Simulation summary

Task: estimate the r2SCAN meta-GGA result for La4Pt3Ni (Pmm2).
Answer: DOS near EF (about ±0.4 eV) 0.732 states/eV per atom

Q: What does GGA-PBEsol give for rhombohedral Rh3CoAs4S4 (R3)?
A: The V/N is 15.4 Å³ per atom.

Task: estimate the HSE12 result for monoclinic In8HgCdSb8Se2 (Cm) (remark: doubtful: it includes the strain energy of another functional's geometry).
Answer: ΔH_mix relative to CdIn4Sb4Se (R3m) and HgIn4Sb4Se (R3m) -0.819 meV atom⁻¹

Q: What does DFT-LDA give for a (101)-oriented tetragonal CuScOS surface (P4/nmm) (13.2 Å film) (remark: doubtful: the cells may differ in a second way, such as a distortion that only some of them made, so their differences needn't come from the stated change)?
A: The valence band maximum below the vacuum level is 4.75 eV.

Task: estimate the optB88-vdW result for a neutral selenium vacancy (V_Se) (site 3 of 4) in trigonal Pt3TiSe8 (P-3m1) (36-atom cell).
Answer: DOS near EF (about ±0.4 eV) 0.329 states/eV per atom

Q: What does optPBE-vdW give for a (101)-oriented film of PdTi2 (about 12 Å thick, with Hf for the outermost Ti)?
A: The vacuum work function is 3.48 eV.

Task: estimate the DFT-LDA result for V substituting for Ti (next to 4 Al and 8 Ti) in Ti5Zn2Al (I4/mmm) (1 in 20).
Answer: DOS near EF (about ±0.4 eV) 1.045 states/eV per atom

Task: estimate the r2SCAN meta-GGA result for a (110)-oriented L21 AlMn2Ti surface (10.4 Å film) (remark: doubtful).
Answer: vacuum work function 4.27 eV

Q: What does r2SCAN meta-GGA give for a neutral nickel antisite on the boron site (Ni_B) in cubic Ni2B (Fm-3m) (24-atom cell)?
A: The average outward relaxation of the first-neighbor shell around the defect is 0.145 Å and the maximum atomic displacement in the host lattice is 0.145 Å.

Task: estimate the r2SCAN+rVV10 result for a (0001)-oriented rhombohedral Fe2Ru2V3 surface (R-3m) (5.9 Å film) (remark: doubtful).
Answer: DOS near EF (about ±0.2 eV) 0.859 states/eV per atom, spin polarization near EF -31.51 % and largest single-site spin moment (m_max) 2.922 Bohr magnetons

Task: estimate the SevenNet-0 (machine-learned potential) result for cubic GaCoRuGe (F-43m).
Answer: formation enthalpy -0.24 eV atom⁻¹

Task: estimate the r2SCAN meta-GGA result for a neutral sulfur vacancy (V_S) (site 4 of 6) in monoclinic ZnHgS2 (Pm) (24-atom cell).
Answer: average outward relaxation of the first-neighbor shell around the defect -0.162 Å and maximum atomic displacement in the host lattice 1.495 Å

Q: What does AM05 give for a tin dopant on a gallium site (Sn_Ga) in tetragonal GaRh2CaSi (I4mm) (1 in 5) (remark: doubtful: it includes the strain energy of another functional's geometry)?
A: The substitution energy is 0.36 eV.

Task: estimate the r2SCAN meta-GGA result for a (101)-oriented tetragonal Ir5Ti4Sc surface (P4/mmm) (8.7 Å film).
Answer: surface formation energy 2.53 J m⁻²

Task: estimate the GGA-PBEsol result for a lead dopant on a germanium site (Pb_Ge) in tetragonal VLi2GeO5 (P4/nmm) (1 in 4).
Answer: total spin magnetic moment of the cell 2 Bohr magnetons and largest single-site spin moment (m_max) 0.379 Bohr magnetons

Q: What does r2SCAN meta-GGA give for triclinic Ag3Rb3SbSe8 (P1) (middle pair) (remark: doubtful: the reference from which the result counts may be unsound)?
A: The pair interaction energy (negative = attractive) is 0.225 eV.

Task: estimate the HSE06 hybrid DFT result for a silicon dopant on an antimony site (Si_Sb) (site 1 of 2) in orthorhombic RbFrSb3 (Fmmm) (1 in 18).
Answer: substitution energy 1.12 eV

Task: estimate the r2SCAN meta-GGA result for neutral interstitial tungsten (W_i) in hexagonal RuWHfC (P-6m2) (32-atom cell, from the pure elements).
Answer: E_form 1.94 eV

Q: What does HSE06+D3(BJ) give for a neutral selenium vacancy (V_Se) (site 1 of 9) in trigonal Ti2Hf3Se9Te (P3m1) (45-atom cell) (remark: doubtful: the run may have ended in a false, metastable or unconverged electronic or spin state)?
A: The DOS near EF (about ±0.4 eV) is 0.282 states/eV per atom.

Q: What does HSEsol give for a two-dimensional (2D) nanosheet of monoclinic Sn2MnO2Cl2 (C2/m) (2 layers) (remark: not the ground state)?
A: The calculated bandgap energy is 2.79 eV.

Task: estimate the GGA-PBEsol result for a neutral aluminum antisite on the lanthanum site (Al_La) in tetragonal Al4InZn3La2 (P-4m2) (30-atom cell).
Answer: DOS near EF (about ±0.4 eV) 0.309 states/eV per atom

Q: What does HSE06 hybrid DFT give for a (11-20)-oriented trigonal Mg2CaS3 surface (P-3m1) (9.4 Å film)?
A: The electron affinity (EA) is 2.43 eV.

Q: What does r2SCAN+SOC give for a neutral scandium vacancy (V_Sc) (site 2 of 3) in tetragonal Pt4Sc5Mg (P4/mmm) (40-atom cell, from the pure elements) (remark: doubtful: it includes the strain energy of another functional's geometry)?
A: The E_form is 1.93 eV.

Q: What does HSE06 hybrid DFT give for the (11-20) surface of BaLaAu4 (P6/mmm) (7.1 Å film) (remark: doubtful)?
A: The vacuum work function is 3.38 eV.